Calculated properties

Q: What does CCSD(T)//ωB97X-D3(BJ) give for the gas-phase ion-pair formation e⁻ + SiMe2F(NHSiMe3) → SiMe2(NHSiMe3)⁺ + F⁻ + e⁻ (remark: not checked against measurements)?
A: The thermochemical threshold energy at 0 K is 9.08 eV.

Q: What does ωB97M-V//ωB97X-D3(BJ) give for the gas-phase dissociative ionization e⁻ + YCp2Br → YCpBr⁺ + Cp + 2 e⁻ (remark: not checked against measurements)?
A: The thermochemical threshold energy at 0 K is 10.17 eV.

Q: What does B2GP-PLYP-D3(BJ)//ωB97X-D3(BJ) give for the gas-phase dissociative electron attachment e⁻ + Hf(allyl)(NMe2)3 → Hf(allyl)(NMe2)2 + NMe2⁻ (remark: not checked against measurements)?
A: The thermochemical threshold energy at 0 K is 3.18 eV.

Task: estimate the ωB97M-V//ωB97X-D3(BJ) result for the gas-phase dissociative ionization e⁻ + NbCl4(OiPr) → NbCl3(OiPr) + Cl⁺ + 2 e⁻ (remark: not checked against measurements).
Answer: thermochemical threshold energy at 0 K 16.04 eV

Q: What does CCSD(T)//ωB97X-D3(BJ) give for the gas-phase dissociative ionization e⁻ + TiCl4(NCMe) → TiCl3(NCMe)⁺ + Cl + 2 e⁻ (NCMe: acetonitrile) (remark: not checked against measurements; some of this molecule's thresholds have a large triples correction)?
A: The thermochemical threshold energy at 0 K is 10.19 eV.

Task: estimate the ωB97M-V//ωB97X-D3(BJ) result for the gas-phase dissociative electron attachment e⁻ + BCl2(NiPr2) → BCl2 + NiPr2⁻ (remark: not checked against measurements).
Answer: thermochemical threshold energy at 0 K 4.56 eV

Q: What does CCSD(T)//ωB97X-D3(BJ) give for the gas-phase dissociative ionization e⁻ + BMe2(SiMe3) → BMe2⁺ + SiMe3 + 2 e⁻ (remark: not checked against measurements)?
A: The thermochemical threshold energy at 0 K is 9.73 eV.

Task: estimate the ωB97M-V//ωB97X-D3(BJ) result for the gas-phase ion-pair formation e⁻ + Fe(C2Me2)(CO)4 → Fe(CO)4⁻ + MeC≡CMe⁺ + e⁻ (C2Me2: 2-butyne) (remark: not checked against measurements; the double hybrid and the other functionals disagree).
Answer: thermochemical threshold energy at 0 K 8.29 eV

Task: estimate the r²SCAN-D4//ωB97X-D3(BJ) result for the gas-phase dissociative electron attachment e⁻ + SbH(tBu)2 → Sb(tBu)2 + H⁻ (remark: not checked against measurements).
Answer: thermochemical threshold energy at 0 K 2.08 eV

Q: What does CCSD(T)//ωB97X-D3(BJ) give for the gas-phase dissociative ionization e⁻ + SbCl2(NEtMe) → SbCl2 + NEtMe⁺ (rearranged) + 2 e⁻ (remark: not checked against measurements)?
A: The thermochemical threshold energy at 0 K is 7.69 eV.

Q: What does ωB97M-V//ωB97X-D3(BJ) give for the gas-phase dissociative electron attachment e⁻ + Mo(vtms)(CO)5 → Mo(CO)5⁻ + SiMe3(vinyl) (vtms: vinyltrimethylsilane) (remark: not checked against measurements)?
A: The thermochemical threshold energy at 0 K is -0.51 eV.

Task: estimate the r²SCAN-D4//ωB97X-D3(BJ) result for the gas-phase dissociative ionization e⁻ + Sc(OH)(OiPr)2 → Sc(OiPr)2 + OH⁺ + 2 e⁻ (remark: not checked against measurements).
Answer: thermochemical threshold energy at 0 K 18.25 eV